Simulation summary

With RPBE//rev-vdW-DF2, we obtain for the elementary step (CH$_3$)$_3$CNH$_2$* ⟶ CH$_3$C(CH$_2$)(CH$_3$)NH$_2$* + H* on a Ru(0001) surface precovered with 2,4-dimethylpentadienyl (C7H11) at 1.3 nm⁻² (1.59 nm² cell, dmpd: 2,4-dimethylpentadienyl) (remark: the clean surface's cell may differ in width) an E$_{TS}$(covered) − E$_{TS}$(clean), both relative to the gas phase of 0.37 eV.
With rev-vdW-DF2, we obtain for MoCl$_5$* → MoCl$_4$* + Cl* on Mo(321) precovered with 7.2 CO/nm² (periodic surface cell of 1.11 square nanometres) (remark: this method missed its lab check on clean surfaces' barriers; the layer rearranges into a higher form than its reference, and a lower one may exist; the clean surface's value is doubtful) an E$_{TS}$(covered) − E$_{TS}$(clean), both relative to the gas phase of 2.77 eV.